With PBEsol+DMFT, we obtain for Co3Ni4 [I4/mmm] (at 4 GPa) a largest lasting magnetic moment of any d shell in the paramagnetic regime of 0.991 μ_B, a largest instantaneous d-shell moment m_inst of 1.641 μ_B and a quasi-particle mass in units of the bare band mass of 2.242. Calculations on Hf4TiPt3 [No. 65] with PBEsol+DMFT yield a largest lasting magnetic moment of any d shell in the paramagnetic regime of 0.880 μ_B, a largest instantaneous d-shell moment m_inst of 1.816 μ_B and a quasi-particle mass in units of the bare band mass of 1.340. With PBEsol+DMFT, we obtain for Sr2RuAlSe6 [No. 225] a largest lasting magnetic moment of any d shell in the paramagnetic regime of 0.558 μ_B, a largest instantaneous d-shell moment m_inst of 1.519 μ_B and a quasi-particle mass in units of the bare band mass of 1.200. Calculations on Fe5Si7 [No. 107] with PBEsol+DMFT yield a largest lasting magnetic moment of any d shell in the paramagnetic regime of 0.347 μ_B, a largest instantaneous d-shell moment m_inst of 1.665 μ_B and a quasi-particle mass in units of the bare band mass of 1.452. Calculations on ordered FeNi6In0.5Ga0.5 [No. 139] with PBEsol+DMFT yield a largest lasting magnetic moment of any d shell in the paramagnetic regime of 2.507 μ_B and a largest instantaneous d-shell moment m_inst of 2.747 μ_B. Calculations on CdZr2Mo [No. 123] with PBEsol+DMFT yield a largest lasting magnetic moment of any d shell in the paramagnetic regime of 0.082 μ_B, a largest instantaneous d-shell moment m_inst of 1.713 μ_B and a quasi-particle mass in units of the bare band mass of 1.039. With PBEsol+DMFT, we obtain for ZrCoZn5 [No. 123] a largest lasting magnetic moment of any d shell in the paramagnetic regime of 0.345 μ_B, a largest instantaneous d-shell moment m_inst of 1.348 μ_B and a quasi-particle mass in units of the bare band mass of 1.282. Calculations on Ba3FeSn2O9 [No. 164] (+1.6% strain along the [11-20] axis, no transverse cell relaxation) with PBEsol+DMFT yield a largest lasting magnetic moment of any d shell in the paramagnetic regime of 3.965 μ_B and a largest instantaneous d-shell moment m_inst of 4.098 μ_B. With PBEsol+DMFT, we obtain for PrMo2Si2C [No. 123] (under biaxial strain of -1.5% in the (001) plane) a largest lasting magnetic moment of any d shell in the paramagnetic regime of 0.125 μ_B, a largest instantaneous d-shell moment m_inst of 1.717 μ_B and a quasi-particle mass in units of the bare band mass of 1.090. Calculations on ScNbBi [No. 139] with PBEsol+DMFT yield a largest lasting magnetic moment of any d shell in the paramagnetic regime of 0.120 μ_B, a largest instantaneous d-shell moment m_inst of 1.732 μ_B and a quasi-particle mass in units of the bare band mass of 1.065. Calculations on Pb2FeMoO6 [P4/mmm] with PBEsol+DMFT yield a largest lasting magnetic moment of any d shell in the paramagnetic regime of 4.605 μ_B and a largest instantaneous d-shell moment m_inst of 4.649 μ_B. Calculations on C54 TiGe2 [No. 70] with PBEsol+DMFT yield a largest lasting magnetic moment of any d shell in the paramagnetic regime of 0.079 μ_B, a largest instantaneous d-shell moment m_inst of 1.638 μ_B and a quasi-particle mass in units of the bare band mass of 1.115. With PBEsol+DMFT, we obtain for VTe [Cmcm] (+2% biaxial strain in the (001) plane, other dimensions held) a largest lasting magnetic moment of any d shell in the paramagnetic regime of 2.722 μ_B and a largest instantaneous d-shell moment m_inst of 2.978 μ_B. With PBEsol+DMFT, we obtain for FeCoNi4 [No. 12] a largest lasting magnetic moment of any d shell in the paramagnetic regime of 2.362 μ_B and a largest instantaneous d-shell moment m_inst of 2.653 μ_B. With PBEsol+DMFT, we obtain for BiMoN2 [No. 166] a largest lasting magnetic moment of any d shell in the paramagnetic regime of 0.238 μ_B, a largest instantaneous d-shell moment m_inst of 1.713 μ_B and a quasi-particle mass in units of the bare band mass of 1.145. Calculations on VIrSi [No. 189] with PBEsol+DMFT yield a largest lasting magnetic moment of any d shell in the paramagnetic regime of 1.143 μ_B, a largest instantaneous d-shell moment m_inst of 2.150 μ_B and a quasi-particle mass in units of the bare band mass of 2.086.